Simulation summary

α-cristobalite SiO2(101) surface with 4.9 single silanol groups/nm², reaction O-Hf(OiPr)3* → O-Hf(OH)(OiPr)2* + MeCH=CH2 (alkene elimination; following O-H* + Hf(OiPr)4 → O-Hf(OiPr)3* + iPrOH; the grafted Hf is bonded to one O and one OH of the surface), 1.63 nm² supercell; r²SCAN+rVV10; length of the new O-H bond in the product (shorter of two): 0.96 Å; length of the new O-H bond in the product (longer of two): 0.97 Å